r2SCAN predicts that an In atom (bonded to 6 O; 2.60 Å from the defect) at interstitial H (charge +1; as a hydroxyl; nearest metals Ga at 2.5 Å, In at 2.6 Å, In at 2.8 Å, Zn at 2.8 Å and Ga at 2.8 Å) in non-crystalline InGaZnO4 (remark: not checked against measurements; a learned potential made the glass; without the cell's charged background, about 0.2 eV higher per unit of positive charge; with the core hole its sign may differ) has an initial-state In 1s core-level shift (CLS) from the mean In binding energy in the defect-free film of 0.11 eV and an In 1s BE shift (initial state only, same atom, defective minus pristine) of 0.32 eV.